r2SCAN gives Zr₆NiSe₂ (space group P6̄2m) a reflectance at 450 nm of 51 %, a reflectance at 550 nm of 55 %, a reflectance at 633 nm of 57 % and a reflectance at 650 nm of 57 %.
r2SCAN gives CaLa₃ (space group P4/mmm) a d_NN(La–La) of 3.72 Å and a d_NN(Ca–Ca) of 3.77 Å.
r2SCAN+rVV10 gives CaYb2SbBr3 (space group P4/mmm) a ΔH_f of -1.86 eV per atom.
r2SCAN+rVV10 predicts that Ag₁₄Mn₂Te₉ (space group P1̄) has a magnetization M of 0.00 μ_B/atom.
r2SCAN+rVV10 predicts that BaRhBi (space group C2/m) has a σ_abs/V for a small spherical nanoparticle in water at λ = 400–700 nm of 20 μm²/μm³ and a σ_abs/V for a small spherical nanoparticle in water at λ = 700–1350 nm of 5.3 μm²/μm³.
r2SCAN gives La2ScNiRh2Sn3 (space group Amm2) a 5d-projected local density of states at the Fermi level per eV per lanthanum atom of 0.62, a 4f-projected local density of states at the Fermi level per eV per lanthanum atom of 0.080, a 3d-projected local density of states at the Fermi level per eV per scandium atom of 0.68, a 3d-projected local density of states at the Fermi level per eV per nickel atom of 0.38, a 4d-projected local density of states at the Fermi level per eV per rhodium atom of 0.48 and a 5s-projected local density of states at the Fermi level per eV per tin atom of 0.025.
r2SCAN+rVV10 predicts that Tl2InSe3 (space group C2/c) has an atomic volume of 27.2 Å^3/atom.
r2SCAN predicts that Ti₂ReB₂ (space group P4/mbm) has a CIE L* of 74, a redness (a*) of 4, a CIELAB b* (+ yellow, − blue) of -2 and a C* value in CIELAB color space of 4.
r2SCAN predicts that LaZnGe₂ (space group P2₁/m) has a ΔH_f of -0.60 eV per atom.
r2SCAN predicts that Ba7Sc7F34 (space group C2/m) has a mean Bader effective charge Q_B of Ba of 1.76 e, a mean Bader effective charge Q_B of Sc of 2.17 e and a mean Bader effective charge Q_B of F of -0.81 e.
r2SCAN gives Sr3Pt7B2 (space group R-3m) a n(Pt 5d) per atom summed over filled states of 9.1, a platinum 5d band centre (filled states only, Fermi level at zero) of -3.56 eV, a n(B 2p) per atom summed over filled states of 2.6 and a boron 2p band centre (filled states only, Fermi level at zero) of -5.25 eV.
r2SCAN+rVV10 shifted to the HSE06 gap gives K₂SCl₄ (space group I4/mmm) a refractive index in the long-wavelength limit of 1.88, a high-frequency dielectric constant of 3.54, a refractive index n (λ = 589 nm) of 1.95, a long-wavelength birefringence of 0.459, a birefringence at 589 nm of 0.539 and an Abbe number V_d of 16.